Calculated properties

formula, symmetry, system, functional, remark, result
Rh5 Ru4, I4/mmm, "point defect Fe_Rh (next to 8 Rh and 4 Ru), 1-in-15 replacement", r2SCAN+rVV10, -, mean density of states in a window of roughly ±0.4 eV centred on E_F 0.981 states/eV per atom; near-E_F spin polarization -2.22 %; net spin magnetic moment per cell 1.942 Bohr magnetons; largest single-site spin moment (m_max) 3.172 Bohr magnetons
Ga3 Sn1 V12, Pmmm, "neutral point defect Vac_V (site 4 of 5), 32-atom supercell", DFT-PBEsol, -, mean density of states in a window of roughly ±0.4 eV centred on E_F 1.317 states/eV per atom
In1 Pd4 Sc2 Zn1, R-3m, "point defect Hf_Sc, 1-in-8 replacement", DFT-PBEsol, -, mean density of states in a window of roughly ±0.4 eV centred on E_F 0.534 states/eV per atom
Ru1 Si1 Ti1, Pnma, "point defect Al_Si, 1-in-8 replacement", DFT-r2SCAN, -, mean density of states in a window of roughly ±0.4 eV centred on E_F 0.460 states/eV per atom
C2 P2 Ti1 V3, P3m1, -, TASK, -, mean density of states in a window of roughly ±0.4 eV centred on E_F 0.361 states/eV per atom
Co1 Fe3, C2/m, "point defect Ni_Fe (site 2 of 3), 1-in-24 replacement", DFT-PBEsol, -, mean density of states in a window of roughly ±0.4 eV centred on E_F 0.807 states/eV per atom; near-E_F spin polarization -5.76 %; net spin magnetic moment per cell 70.68 Bohr magnetons; largest single-site spin moment (m_max) 2.588 Bohr magnetons
Co2 La1 P1 Si1, I4mm, "point defect B_P, 1-in-5 replacement", DFT-PBEsol, -, mean density of states in a window of roughly ±0.4 eV centred on E_F 0.785 states/eV per atom; largest single-site spin moment (m_max) 0.000 Bohr magnetons; near-E_F spin polarization 1.32 %
Al1 Ca1 Ga2 Pd4, R-3m, -, r2SCAN+rVV10+SOC, doubtful, mean density of states in a window of roughly ±0.4 eV centred on E_F 0.328 states/eV per atom
Sr2Pt4CuAl3, P-4m2, -, DFT-r2SCAN, -, mean density of states in a window of roughly ±0.4 eV centred on E_F 0.414 states/eV per atom
Fe2 Ni5, C2/c, -, DFT-r2SCAN, -, mean density of states in a window of roughly ±0.4 eV centred on E_F 0.832 states/eV per atom; near-E_F spin polarization -66.94 %; largest single-site spin moment (m_max) 3.107 Bohr magnetons
C2 Hf1 Sc3 Sn2, P3m1, "neutral point defect V_Sc (site 3 of 3), 32-atom supercell", DFT-PBEsol, -, mean density of states in a window of roughly ±0.4 eV centred on E_F 0.368 states/eV per atom
C1 Ga2 Ti6, P4/mmm, -, DFT-PBEsol, -, mean density of states in a window of roughly ±0.4 eV centred on E_F 1.012 states/eV per atom
Co3 Cr1, P4/mmm, "point defect Ir_Co (next to 8 Co and 4 Cr), 1-in-24 replacement", DFT-PBEsol, -, mean density of states in a window of roughly ±0.4 eV centred on E_F 1.376 states/eV per atom; near-E_F spin polarization -16.94 %; largest single-site spin moment (m_max) 1.502 Bohr magnetons
Ba2 Ir3 O9, I23, -, BLYP, -, mean density of states in a window of roughly ±0.4 eV centred on E_F 0.548 states/eV per atom
C8 Hf4 Mo1 N8 Zr11, Fmm2, -, SG4, -, mean density of states in a window of roughly ±0.4 eV centred on E_F 0.267 states/eV per atom
ordered Ge2.5Si1.5C3, Cm, "point defect Al_Ge (site 5 of 5), 1-in-20 replacement", GFN1-xTB (tight binding), -, mean density of states in a window of roughly ±0.4 eV centred on E_F 0.038 states/eV per atom
La4 Sr1, I4/mmm, "point defect Eu_Sr, 1-in-5 replacement", HSEsol, "doubtful: the cells may be in different spin or electronic states, so their differences needn't come from the stated change", mean density of states in a window of roughly ±0.4 eV centred on E_F 1.135 states/eV per atom
Au2 Ca1 Ge2, I4/mmm, "point defect As_Ge, 1-in-10 replacement", AM05, -, mean density of states in a window of roughly ±0.4 eV centred on E_F 0.302 states/eV per atom
Hf3TiRh4Si4, Pm, -, DFT-PBEsol, -, mean density of states in a window of roughly ±0.4 eV centred on E_F 0.642 states/eV per atom; Voigt–Reuss–Hill shear modulus 104.6 GPa; VRH Young's modulus 267.9 GPa; largest normal-mode wavenumber at the simulation cell's Brillouin-zone center 401.5 cm⁻¹; enthalpy of mixing ΔH_mix from the Pnma end members TiRhSi and HfRhSi 3.66 meV/atom; ν (Hill average) 0.281
Ga4PSb3, R3m, -, DFT-r2SCAN, -, mean density of states in a window of roughly ±0.4 eV centred on E_F 0.042 states/eV per atom
Cu1 Mg14 Nb1, P-6m2, "neutral point defect H_i, 48-atom supercell", AM05, -, mean density of states in a window of roughly ±0.4 eV centred on E_F 0.469 states/eV per atom
Bi1 La2 Sb1 Sc2, I4mm, -, DFT (LDA), -, mean density of states in a window of roughly ±0.4 eV centred on E_F 1.459 states/eV per atom
6H-BaFeO3, P63/mmc, "As substituting for Fe (site 2 of 2), 1 in 6", optB88-vdW, -, mean density of states in a window of roughly ±0.4 eV centred on E_F 0.218 states/eV per atom; near-E_F spin polarization -86.73 %; net spin magnetic moment per cell 17 Bohr magnetons; largest single-site spin moment (m_max) 3.724 Bohr magnetons
Ca2 In9 La1, P4/mmm, "point defect Zn_In (site 4 of 4), 1-in-18 replacement", DFT-PBEsol, -, mean density of states in a window of roughly ±0.4 eV centred on E_F 0.486 states/eV per atom